{"formula": "BeMnSe2", "sg": "I-42d, no. 122", "xc": "r2SCAN", "remark": "not the ground state", "maximum atom-resolved spin moment [μ_B]": 4.425}
{"formula": "AgNi2IO6", "sg": "R3", "xc": "r2SCAN", "remark": "not the ground state", "E_f [eV per atom]": -0.6}
{"formula": "Pb7In2", "sg": "P-31m, no. 162", "case": "on the lattice of In2Sn7", "xc": "WC", "N(E) within ~0.2 eV of E_F [states/eV per atom]": 0.404}
{"formula": "Cs2SbF6", "sg": "Fm-3m, no. 225", "xc": "PBEsol", "E_f [eV per atom]": -2.6}
{"formula": "YBaSe2F", "sg": "P4/mmm, no. 123", "xc": "PET-MAD-S 1.6+D3(BJ) (machine-learned potential)", "remark": "without LO-TO splitting", "maximum zone-center phonon frequency (no LO-TO splitting) [cm-1]": 433}
{"formula": "MgHg2SSe2", "sg": "Cmc21", "xc": "r2SCAN", "theoretical E_g (direct) [eV]": 0.765}
{"formula": "Al4Pt9Pd3", "sg": "Amm2, no. 38", "xc": "PBEsol", "E_f [eV per atom]": -0.7}
{"formula": "SnAlFe", "sg": "I4mm, no. 107", "case": "+1.5% biaxial strain in the (001) plane", "xc": "LAK", "remark": "doubtful: the cells may be in different spin or electronic states, so their differences needn't come from the stated change", "strain energy per atom [meV atom⁻¹]": -6.905}
{"formula": "ZnBa3As2O", "sg": "P4/mmm, no. 123", "case": "at 2 GPa", "xc": "mTASK", "absorption edge at α = 10 μm⁻¹ [eV]": 2.914, "reflectance at 589 nm [%]": 17.57, "n(589 nm)": 2.443, "optical constant k at λ = 589 nm": 0.042, "n(193 nm)": 1.934, "optical constant k at λ = 193 nm": 1.095}
{"formula": "Mo2NbHfN4", "sg": "P3m1, no. 156", "xc": "PBEsol", "N(E) within ~0.4 eV of E_F [states/eV per atom]": 0.484}
{"formula": "manganese mononitride", "sg": "I4/mmm, no. 139", "case": "+2% biaxial strain in the (001) plane", "xc": "r2SCAN", "magnetic moment per atom [Bohr magnetons per atom]": 0.0}
{"formula": "InSc3", "sg": "Pm-3m, no. 221", "xc": "LDA", "elastic constant C44 [GPa]": 47.13, "isotropic Poisson ratio (VRH)": 0.271, "polycrystalline longitudinal elastic wave velocity v_l [km/s]": 5.047, "polycrystalline shear wave velocity [km/s]": 2.828, "Debye temperature derived from elastic moduli [K]": 338.8, "experiment": "InSc3 (P63/mmc): Debye temperature 343 K (from elastic constants, sound velocity)"}
{"formula": "Ag2BaSi", "sg": "R3m, no. 160", "case": "on the lattice of BaCu2Si", "xc": "r2SCAN", "mean NN distance [angstrom]": 2.675, "mean bond length between the Ag site and its 6 nearest neighbours [angstrom]": 2.607}
{"formula": "Ge8Si7C", "sg": "R3m, no. 160", "xc": "PET-OMat-S (machine-learned potential)", "lowest Γ-point phonon frequency excluding acoustic modes (imaginary reported as negative) [cm-1]": 40.19}
{"formula": "thallium lead iodide", "sg": "Cmcm, no. 63", "xc": "r2SCAN", "first-shell Pb bond distance (max.) [angstrom]": 3.250}
{"formula": "K3CsS2", "sg": "Fmmm, no. 69", "xc": "HSE06", "volume [Å³ per atom]": 37}
{"formula": "CrRb3Te4", "sg": "I-43m, no. 217", "case": "-1.5% biaxial strain in the (001) plane", "xc": "PBEsol", "N(E) within ~0.2 eV of E_F [states/eV per atom]": 0.513, "spin polarization around the Fermi energy [%]": 99.79, "maximum atom-resolved spin moment [μ_B]": 1.410, "strain energy per atom [meV atom⁻¹]": 1.643, "average in-plane stress (σ_xx + σ_yy)/2 (tensile > 0) [GPa]": -0.458}
{"formula": "PtVTiS6", "sg": "Cm, no. 8", "case": "-2% biaxial strain in the (010) plane", "xc": "BEEF-vdW", "magnetic moment per atom [Bohr magnetons per atom]": 0.1}
{"formula": "SiGe", "sg": "P-6m2, no. 187", "case": "+0.75% biaxial strain in the (10-10) plane", "xc": "r2SCAN", "hole effective mass m_h* harmonically averaged over directions [m0]": 0.187, "strain energy per atom [meV atom⁻¹]": 1.361, "average in-plane stress (σ_xx + σ_yy)/2 (tensile > 0) [GPa]": 1.467}
{"formula": "MnNi5", "sg": "P-62m", "xc": "r2SCAN", "E_f [eV per atom]": -0.1}
{"formula": "pyrite-type SiN2", "case": "+1.2% biaxial strain in the (001) plane", "xc": "PBEsol", "volume [Å³ per atom]": 7}
{"formula": "Al4IrCo5WTi", "sg": "Pmmm, no. 47", "xc": "PBEsol", "N(E) within ~0.4 eV of E_F [states/eV per atom]": 0.636, "spin polarization around the Fermi energy [%]": 3.60, "maximum atom-resolved spin moment [μ_B]": 0.792}
{"formula": "C16H16N2S4", "sg": "P-1, no. 2", "case": "at 2 GPa", "xc": "optB88-vdW", "remark": "doubtful", "effective mass of electrons [m0]": 2.34}
{"formula": "Zn4FeZr5", "sg": "P4/mmm, no. 123", "xc": "r2SCAN", "E_f [eV per atom]": -0.3}